We ran a test of r²SCAN+rVV10's magnetic order (no splitting calculated) on Br3CrIn (space group C2/c) and found that its mean altermagnetic spin-splitting energy calculated with the HSE06 hybrid functional is 0.000 eV. When CuFe2NaS4 (space group Cm) is calculated with a study of an altermagnet's splitting in HSE06 (with r²SCAN+rVV10's k-mesh correction) (remark: from a coarse k-mesh), the mean altermagnetic spin-splitting energy calculated with the HSE06 hybrid functional is 0.099 eV. When CuNa2O4Si (space group P4_2/m) is calculated with a test of r²SCAN's magnetic order (no splitting calculated), the mean altermagnetic spin-splitting energy calculated with the HSE06 hybrid functional is 0.000 eV. We ran a test of r²SCAN's magnetic order (no splitting calculated) on CuF6Pb2 (space group Cmce) and found that its mean altermagnetic spin-splitting energy calculated with the HSE06 hybrid functional is 0.000 eV. We ran a study of an altermagnet's splitting in HSE06 (with r²SCAN's k-mesh correction) on Cu3MnO4 (space group Pmma) (remark: from a coarse k-mesh) and found that its mean altermagnetic spin-splitting energy calculated with the HSE06 hybrid functional is 0.015 eV. We ran a test of r²SCAN's magnetic order (no splitting calculated) on melanothallite (Cl2Cu2O) and found that its mean altermagnetic spin-splitting energy calculated with the HSE06 hybrid functional is 0.000 eV. We ran a study of an altermagnet's splitting in HSE06 (with r²SCAN+rVV10's k-mesh correction) on KO6OsW (space group Ima2) and found that its mean altermagnetic spin-splitting energy calculated with the HSE06 hybrid functional is 0.015 eV. We ran a test of r²SCAN+U's magnetic order (no splitting calculated) on lithium manganate(V) (space group Pmn2_1) and found that its mean altermagnetic spin-splitting energy calculated with the HSE06 hybrid functional is 0.000 eV. We ran a study of an altermagnet's splitting in HSE06 (with r²SCAN+rVV10's k-mesh correction) on BaRu2O7 (space group C2) and found that its mean altermagnetic spin-splitting energy calculated with the HSE06 hybrid functional is 0.071 eV. When nickel oxyhydroxide (space group Cmc2_1) is calculated with a study of an altermagnet's splitting in HSE06 (with r²SCAN's k-mesh correction) (remark: from a coarse k-mesh), the mean altermagnetic spin-splitting energy calculated with the HSE06 hybrid functional is 0.017 eV. We ran a study of an altermagnet's splitting in HSE06 (with PBE+U's k-mesh correction) on Fe2O5V (space group C2/c) and found that its mean altermagnetic spin-splitting energy calculated with the HSE06 hybrid functional is 0.233 eV. When BaCl2O5Ru2 (space group C2) is calculated with a study of an altermagnet's splitting in HSE06 (with r²SCAN's k-mesh correction), the mean altermagnetic spin-splitting energy calculated with the HSE06 hybrid functional is 0.064 eV.